Q: What does HSE06 give for P on Si's site near the interface of SiO2 on Si0.75Ge0.25(001) strained to Si (3.5 Å into the Si0.75Ge0.25 from interface 1) (remark: one site in one model; shallow levels aren't counted)?
A: The stable charge state for EF from EV to EC in Si0.75Ge0.25 is 1 e.